At the PBEsol level, FeNaO2 [#12] shows a largest local magnetic moment (spin contribution) of 3.517 μB. Measurements on FeNaO2 (β, Pna21) find an ordered moment of 4.2 μB (for Fe, 290 K).
At the PBEsol level, the (110) surface of anatase-type ZrO2 [I41/amd] (7.1 Å film) shows a CBM depth below vacuum of 2.64 eV. When ZrO2 (phase not stated) is measured, the electron affinity is 2.5 eV.
According to MACE-MPA-0+D3(BJ) (machine-learned potential), a (10-10)-oriented surface of ZnMg5O6 [#157] (5.0 Å film) has a surface formation energy of 1.70 J/m^2.
According to revPBE, the (101) surface of KFe2As2 [I4/mmm] (3.6 Å film) has a N(E) within ~0.2 eV of E_F of 0.618 states/eV per atom, a spin polarisation near the Fermi level of -74.11 % and a largest local magnetic moment (spin contribution) of 2.144 μB.